{"formula": "tetragonal (P42/nmc) ZrO2 with Ni on 6.25% of the cation sites and compensating vacancies on 3.12% of the O sites", "case": "stress-free, one quasi-random Zr30Ni2O62 cell", "xc": "r²SCAN+rVV10", "remark": "not checked against measurements", "orientationally averaged ε∞": 5.07}
{"formula": "polar orthorhombic (Pca21) HfO2 with Ca on 9.38% of the cation sites and compensating vacancies on 4.69% of the O sites", "case": "stress-free, Hf29Ca3O61 SQS supercell, one configuration", "xc": "r²SCAN+rVV10", "remark": "not checked against measurements; the polar phase is strongly distorted; a more distorted form of the stress-free polar phase is lower", "orientationally averaged ε∞": 4.54}
{"formula": "monoclinic ZrO2 (P21/c) alloyed with Si at 18.8% of the metal sites", "case": "stress-free, Zr26Si6O64 SQS supercell, one configuration", "xc": "r²SCAN+rVV10", "remark": "not checked against measurements; the monoclinic phase is strongly distorted; a more distorted form of the stress-free monoclinic phase is lower", "orientationally averaged ε∞": 4.64}
{"formula": "t-phase (P42/nmc) HfO2 with Ce dopants on 12.5% of cation sites filling adjacent cation planes in turn, planes normal to b in the polar phase", "case": "Hf28Ce4O64 periodic cell, no epitaxial constraint, relaxed lattice", "xc": "DFT (LDA)", "remark": "not checked against measurements", "orientationally averaged ε∞": 5.57}
{"formula": "beryllium-doped ZrO2, monoclinic P21/c polymorph, 3.12% cation-site substitution, 1.56% of O sites vacant as compensation", "case": "stress-free, Zr31BeO63 SQS supercell, one configuration", "xc": "r²SCAN+rVV10", "remark": "not checked against measurements", "orientationally averaged ε∞": 4.80}
{"formula": "tetragonal (P42/nmc) HfO2 with In on 3.12% of the cation sites and Nb on 3.12% of the cation sites", "case": "stress-free, one quasi-random Hf30InNbO64 cell", "xc": "DFT-HSE06", "remark": "not checked against measurements; the tetragonal cell is distorted, and is tetragonal only on average", "orientationally averaged ε∞": 4.46}
{"formula": "monoclinic (P21/c) Hf0.5Zr0.5O2 with S on 6.25% of the anion sites", "case": "stress-free, Hf16Zr16O60S4 SQS supercell, one configuration", "xc": "DFT-HSE06", "remark": "not checked against measurements", "orientationally averaged ε∞": 4.82}
{"formula": "tetragonal (P42/nmc) ZrO2 doped with Si on 3.12% of the cation sites, plus uncompensated vacancies on 3.12% of the O sites", "case": "stress-free, Zr31SiO62 SQS supercell, one configuration", "xc": "DFT-HSE06", "remark": "not checked against measurements", "orientationally averaged ε∞": 5.04}
{"formula": "polar orthorhombic (Pca21) HfO2 with Lu on 3.12% of the cation sites and Nb on 3.12% of the cation sites", "case": "stress-free, one quasi-random Hf30LuNbO64 cell", "xc": "DFT-PBEsol", "remark": "not checked against measurements", "orientationally averaged ε∞": 5.19}
{"formula": "monoclinic (P21/c) ZrO2 with Y on 6.25% of the cation sites, Gd on 6.25% of the cation sites and compensating vacancies on 3.12% of the O sites", "case": "stress-free, one quasi-random Zr28Y2Gd2O62 cell", "xc": "DFT-r2SCAN", "remark": "not checked against measurements", "orientationally averaged ε∞": 4.69}
{"formula": "monoclinic P21/c ZrO2 co-doped with Ca (3.12%) and Mo (3.12%) on the cation sublattice", "case": "stress-free, Zr30CaMoO64 SQS supercell, one configuration", "xc": "DFT-PBEsol", "remark": "not checked against measurements", "orientationally averaged ε∞": 5.42}
{"formula": "tetragonal (P42/nmc) phase of Hf0.5Zr0.5O2 doped with Gd on 12.5% of cation sites, with 3.12% of the O sites vacant for charge compensation", "case": "epitaxially strained to the (111) plane of the polar phase at +2% biaxial strain, in its own lowest-energy orientation, single Hf14Zr14Gd4O62 SQS", "xc": "DFT-PBEsol", "remark": "not checked against measurements; the tetragonal cell is distorted, and is tetragonal only on average", "orientationally averaged ε∞": 5.19}